Computed values

Q: What does rev-vdW-DF2 give for acetic acid adsorbed on TiN(111), with a full layer of O in the places of the next N, and H on one O in three (1.08 intact molecules per nm²) (remark: not checked against measurements; an idealized termination)?
A: The adsorption energy (negative if bound) is -0.89 eV.

Q: What does HSE06-D3//r2SCAN+rVV10 give for hexafluoroacetylacetone (enol) adsorbed on diamond(100)-(2×1), with one H on each dimer atom (coverage 0.99 per nm², intact) (remark: not checked against measurements)?
A: The adsorption energy (negative if bound) is -0.43 eV.

Task: estimate the rev-vdW-DF2//r2SCAN+rVV10 result for benzene adsorbed on hydroxylated monoclinic ZrO2(-111), with 4.5 bridging OH per nm² (0.75 intact molecules per nm²) (remark: not checked against measurements).
Answer: adsorption energy (negative if bound) -0.63 eV

Task: estimate the rev-vdW-DF2//r2SCAN+rVV10 result for SiCl$_2$ on an amorphous SiO$_2$ film surface with [OH] = 4.1 nm⁻² (0.69 intact molecules per nm²) (remark: the same calculation in r2SCAN+rVV10 missed its lab check; one small patch, and a learned potential made the glass; the surface is metastable, as it has a lower form; at best metastable, as a reacted form is lower in r2SCAN+rVV10).
Answer: adsorption energy (negative if bound) -0.89 eV

Task: estimate the RPBE-D3//r2SCAN+rVV10 result for HNO$_3$ adsorbed on the hydroxylated α-Al$_2$O$_3$ (0001) surface (15.3 bridging OH nm⁻²) (0.73 intact molecules per nm²) (remark: not checked against measurements).
Answer: adsorption energy (negative if bound) -0.91 eV

Q: What does HSE06-D3//r2SCAN+rVV10 give for HfCp2Me2 adsorbed on Si0.5Ge0.5(100)-(2×1), with one H on each dimer atom (0.82 intact molecules per nm²) (remark: not checked against measurements; one random arrangement of the alloy)?
A: The adsorption energy (negative if bound) is -0.73 eV.

Task: estimate the rev-vdW-DF2 result for SiH$_3$F adsorption on Ru/Si-terminated CsCl-type RuSi(110) (remark: this method missed its lab check; some starts fell apart, so it may be short-lived).
Answer: adsorption energy E$_{ads}$ (negative = bound) -1.67 eV and formation energy E$_f$ with respect to gaseous HF, SiH$_4$ and H$_2$ -2.77 eV

Q: What does RPBE-D3//r2SCAN+rVV10 give for O3 adsorbed on hydroxylated wurtzite ZnO(10-10), with 3.0 terminal OH, 3.0 bridging OH and 3.0 H2O per nm² (coverage 0.75 per nm², intact) (remark: not checked against measurements; the gap nearly closes, so it's sensitive to the cell and method)?
A: The adsorption energy (negative if bound) is -0.24 eV.

Task: estimate the RPBE//rev-vdW-DF2 result for CH4 adsorbed on Mo/N-terminated β-Mo2N(001) (remark: the same calculation in rev-vdW-DF2 missed its lab check).
Answer: adsorption energy E$_{ads}$ (negative = bound) 0.19 eV

Task: estimate the optB88-vdW//rev-vdW-DF2 result for CHICO* on Ru(0001) (remark: the same calculation in rev-vdW-DF2 missed its lab check; some starts fell apart, so it may be short-lived).
Answer: adsorption energy E$_{ads}$ (negative = bound) -3.15 eV and formation energy referenced to gas-phase H$_2$O, CH$_4$, HI and H$_2$ 1.35 eV

Q: What does ωB97M-V//r2SCAN+rVV10 give for TiCl4 adsorbed on hydroxylated MgO(111), with 13.1 bridging OH per nm² (1.09 intact molecules per nm²) (remark: not checked against measurements; a bond of the surface opens)?
A: The adsorption energy (negative if bound) is -1.93 eV.

Task: estimate the RPA@PBEsol//r2SCAN+rVV10 result for H$_2$S on a single free h-BN sheet (0.74 intact molecules per nm²) (remark: not checked against measurements).
Answer: adsorption energy (negative if bound) -0.12 eV

Task: estimate the r2SCAN+rVV10//rev-vdW-DF2 result for Br adatom on Mo(110) precovered with 10.7 O atoms per nm² (lateral cell area: 1.12 nm²) (remark: the same calculation in rev-vdW-DF2 missed its lab check on clean surfaces; the layer has a lower arrangement that the search missed).
Answer: adsorption energy E$_{ads}$ (negative = bound) -3.76 eV and E$_{ads}$ − E$_{ads}$(clean surface), positive if weaker 0.48 eV

Q: What does ωB97M-V//r2SCAN+rVV10 give for acetylacetone (enol) adsorbed on bare β-Ga2O3(010) (0.73 intact molecules per nm²) (remark: the surface is metastable, as it has a lower form; at best metastable, as a reacted form is lower in r2SCAN+rVV10; a bond of the surface opens)?
A: The adsorption energy (negative if bound) is -2.46 eV.

Q: What does RPBE//rev-vdW-DF2 give for CH2NH adsorbed on Al/Ni-terminated NiAl(110) (remark: the same calculation in rev-vdW-DF2 missed its lab check)?
A: The adsorption energy E$_{ads}$ (negative = bound) is -0.37 eV and the formation energy E$_f$ with respect to gaseous CH$_4$, NH$_3$ and H$_2$ is 2.09 eV.

Q: What does r2SCAN+rVV10 give for SiCl4 adsorbed on hydroxylated tetragonal SrTiO3(001), SrO-ended, with 3.3 OH that bridge two Sr and 3.3 lattice OH per nm² (coverage 0.83 per nm², intact) (remark: not checked against measurements; the real surface's reconstruction is left out; the surface is metastable, as it has a lower form; at best metastable, as a reacted form is lower in r2SCAN+rVV10; a bond of the surface opens)?
A: The adsorption energy (negative if bound) is -2.94 eV.

Q: What does HSE06-D3//r2SCAN+rVV10 give for atomic H adsorbed on Ge(100)-(2×1), with one SH and one H on each dimer, and every SH on the same side of the row (adsorbate density 0.78 nm^-2) (remark: not checked against measurements; a bond of the surface opens)?
A: The adsorption energy (negative if bound) is -1.46 eV and the E$_{ads}$ (vs. ½ H$_2$) is 0.80 eV.

Task: estimate the ωB97M-V//r2SCAN+rVV10 result for SiMe3(NMe2) adsorbed on hydroxylated hexagonal La2O3(0001), with 10.0 OH per nm² (0.83 intact molecules per nm²) (remark: not checked against measurements; one of several forms of this termination; the surface is metastable, as it has a lower form).
Answer: adsorption energy (negative if bound) -0.79 eV

Task: estimate the rev-vdW-DF2//r2SCAN+rVV10 result for Si$_2$H$_6$ on β-Si$_3$N$_4$(0001) (6.0 F/nm², 6.0 NH/nm²) (0.67 intact molecules per nm²) (remark: not checked against measurements).
Answer: adsorption energy (negative if bound) -0.31 eV

Q: What does r2SCAN+rVV10 give for TiI4/Si(100)-(2×1)-Cl (one Cl bonded to each dimer atom) (adsorbed without dissociation, 0.85/nm²) (remark: not checked against measurements; at best metastable, as a reacted form is lower in r2SCAN+rVV10)?
A: The adsorption energy (negative if bound) is -0.42 eV.

Q: What does RPBE//rev-vdW-DF2 give for Si$_2$H$_6$ on the Si-terminated (10-12) surface of NbSi$_2$ (remark: the same calculation in rev-vdW-DF2 missed its lab check; some starts fell apart, so it may be short-lived)?
A: The adsorption energy E$_{ads}$ (negative = bound) is -0.14 eV and the reaction energy of formation from gaseous SiH$_4$ and gaseous H$_2$ is -0.02 eV.

Q: What does RPBE//rev-vdW-DF2 give for the cyclic adsorbate cyclo[C(CH$_2$)CHCHCHCH] on a Rh(111) slab (remark: the same calculation in rev-vdW-DF2 missed its lab check)?
A: The adsorption energy E$_{ads}$ (negative = bound) is -1.92 eV and the reaction energy of formation from gaseous CH$_4$ and gaseous H$_2$ is 6.51 eV.

Task: estimate the rev-vdW-DF2 result for atomic Cl adsorbed on Ni/Si-terminated NiSi(111) precovered with 3.5 Cl per nm² (lateral cell area: 1.16 nm²) (remark: this method missed its lab check on clean surfaces).
Answer: adsorption energy E$_{ads}$ (negative = bound) -3.32 eV and E$_{ads}$ − E$_{ads}$(clean surface), positive if weaker 0.51 eV

Q: What does RPBE-D3//r2SCAN+rVV10 give for atomic N adsorbed on amorphous HfO2 with 6.7 F per nm² (adsorbate density 0.84 nm^-2) (remark: not checked against measurements; one small patch, and a learned potential made the glass; the surface is metastable, as it has a lower form; a bond of the surface opens)?
A: The adsorption energy (negative if bound) is -1.78 eV and the E$_{ads}$ (vs. ½ N$_2$) is 3.28 eV.

Task: estimate the RPBE//rev-vdW-DF2 result for SiH4 adsorbed on Cu(111) (remark: the same calculation in rev-vdW-DF2 missed its lab check).
Answer: adsorption energy E$_{ads}$ (negative = bound) 0.36 eV

Task: estimate the r2SCAN+rVV10 result for Zr(NEtMe)4 adsorbed on bare Ir(111) (0.63 intact molecules per nm²) (remark: this method missed its lab check).
Answer: adsorption energy (negative if bound) -3.97 eV

Task: estimate the HSE06-D3//r2SCAN+rVV10 result for CH4 adsorbed on bare α-MoO3(010) (coverage 0.77 per nm², intact).
Answer: adsorption energy (negative if bound) -0.12 eV

Task: estimate the r2SCAN+rVV10//rev-vdW-DF2 result for MoOI$_4$ on the Si-terminated (110) surface of Mo$_3$Si (remark: the same calculation in rev-vdW-DF2 missed its lab check).
Answer: adsorption energy E$_{ads}$ (negative = bound) -4.62 eV and formation energy ΔE$_f$ with respect to solid molybdenum and gaseous HI, H$_2$O and H$_2$ -5.52 eV

Q: What does RPBE//rev-vdW-DF2 give for SiF3CH3 adsorbed on Si-terminated C49-TiSi2(021) (axes a < c < b) (remark: the same calculation in rev-vdW-DF2 missed its lab check)?
A: The adsorption energy E$_{ads}$ (negative = bound) is 0.07 eV and the formation energy referenced to gas-phase CH$_4$, SiH$_4$, HF and H$_2$ is -3.31 eV.

Q: What does RPBE give for methyl alcohol adsorbed on an uncovered tungsten (110) surface (0.88 intact molecules per nm²) (remark: the same calculation in r2SCAN+rVV10 missed its lab check)?
A: The adsorption energy (negative if bound) is -0.36 eV.

Q: What does rev-vdW-DF2//r2SCAN+rVV10 give for MeOH adsorbed on a free monolayer of WS2 (coverage 0.72 per nm², intact) (remark: not checked against measurements)?
A: The adsorption energy (negative if bound) is -0.22 eV.

Q: What does r2SCAN+rVV10 give for H2O adsorbed on fluorinated anatase TiO2(001), with 4.7 terminal F per nm² (coverage 0.78 per nm², intact) (remark: not checked against measurements; the real surface's reconstruction is left out)?
A: The adsorption energy (negative if bound) is -1.04 eV.